Simulation summary

[r2SCAN] ZrSiO4 (I41/amd), vacancy of O next to interstitial H, charge -1 (remark: such values missed their lab check, which had only other elements): initial-state Zr 3d core-level binding energy shift relative to the pristine crystal for an atom 1.8 Å from the defect center = -0.83 eV, initial-state Zr 3d core-level binding energy shift relative to the pristine crystal for an atom 2.1 Å from the defect center = -0.55 eV
[r2SCAN] monoclinic ZrO2 (P2_1/c, #14), lanthanum-titanium pair (La_Zr–Ti_Zr), charge -1 (remark: such values missed their lab check, which had only other elements): initial-state Zr 3d core-level binding energy shift relative to the pristine crystal for an atom 3.0 Å from the defect center = -0.31 eV, initial-state Zr 3d core-level binding energy shift relative to the pristine crystal for an atom 3.1 Å from the defect center = -0.16 eV, initial-state Zr 3d core-level binding energy shift relative to the pristine crystal for an atom 4.3 Å from the defect center = -0.29 eV, initial-state Zr 3d core-level binding energy shift relative to the pristine crystal for an atom 4.7 Å from the defect center = -0.34 eV
[r2SCAN] ordered Hf0.5Zr0.5O2 (Pc, #7), tantalum-vacancy pair (Ta_Hf–V_O), polar orthorhombic phase, Hf and Zr in alternate (001) planes, charge -1, on the O site with 2 Hf at 2.12 to 2.24 Å and 2 Zr at 2.15 to 2.26 Å (remark: such values missed their lab check, which had only other elements): initial-state Zr 3d core-level binding energy shift relative to the pristine crystal for an atom 2.4 Å from the defect center = -0.97 eV, initial-state Hf 4f core-level binding energy shift relative to the pristine crystal for an atom 2.5 Å from the defect center = -0.34 eV, initial-state Zr 3d core-level binding energy shift relative to the pristine crystal for an atom 2.6 Å from the defect center = -0.73 eV